First-principles data

| crystal | symmetry | functional | mean density of states in a window of roughly ±0.2 eV centred on EF [states/eV per atom] | spin polarization around the Fermi energy [%] | Voigt–Reuss–Hill shear modulus [GPa] | Young's modulus (Voigt–Reuss–Hill average) [GPa] | C11 [GPa] | C12 [GPa] |
|---|---|---|---|---|---|---|---|---|
| Hf2Mn3Ta | R-3m, No. 166 | DFT-PBEsol | 0.916 | 34.60 | 62.76 | 169.8 | 268.7 | 143.9 |